Calculated properties

| formula | symmetry | system | method | remark | result |
|---|---|---|---|---|---|
| MoIrO6 | P4/mnc | - | DFT (PBEsol) | - | density of states N(E) averaged over approximately EF ± 0.4 eV 0.422 states/eV per atom |
| Sc4AsTe3 | I4/mmm | (100) surface, 5.7 Å film | DFT (r2SCAN) | - | nearest-neighbor distance averaged over all atoms 2.792 Å; height difference between the highest and lowest nuclei in the film 3.751 Å; minimum distance between any two atoms 2.627 Å |
| CSn2Pb | Pmn21 | - | DFT (r2SCAN) | - | V/N 26.4 Å^3/atom |
| Ruddlesden-Popper barium orthostannate | I4/mmm | Pd_{Sn} center, 1 of 5 replaced | DFT-LDA | doubtful: it includes the strain energy of another functional's geometry | substitution energy 4.03 eV |
| CoPtNi2 | I-4m2 | - | MACE-MPA-0 (machine-learned potential) | - | G_VRH 109.0 GPa; polycrystalline Young's modulus (Hill) 281.5 GPa; elastic constant C11 327.7 GPa; elastic constant C12 172.2 GPa; elastic constant C13 172.5 GPa; elastic constant C33 329.1 GPa |
| VGa3 | I4/mmm | - | DFT (r2SCAN) | - | density of states N(E) averaged over approximately EF ± 0.4 eV 0.237 states/eV per atom |
| Ir2Co3NiAl2 | Pmmm | - | DFT (r2SCAN) | doubtful | V/N 12.5 Å^3/atom |
| MnPt5Ni6 (010) | Cmmm | d_slab = 16.8 Å | DFT (r2SCAN) | - | density of states N(E) averaged over approximately EF ± 0.2 eV 1.008 states/eV per atom; spin polarization around the Fermi energy -60.09 %; maximum local spin moment 3.862 μ_B |
| TaNi7As2 | I4/mmm | - | HISS | - | density of states N(E) averaged over approximately EF ± 0.4 eV 0.500 states/eV per atom |
| Rh2CuAl | P4/mmm | neutral Cu-on-Rh antisite, 32-atom cell, from the pure elements | DFT (PBEsol) | - | E_f 0.41 eV |
| BaZnGa | P63/mmc | - | DFT (r2SCAN) | - | E_f -0.37 eV atom⁻¹ |
| Ru3CoNi2Al6 | Amm2 | neutral Co_{Al} center (next to 6 Al, 4 Ni and 4 Ru), supercell of 24 atoms | hybrid DFT (HSE06) | - | density of states N(E) averaged over approximately EF ± 0.4 eV 0.281 states/eV per atom; spin polarization around the Fermi energy -7.94 %; net magnetic moment of the simulation cell (spin only) 4.418 μ_B; maximum local spin moment 2.388 μ_B |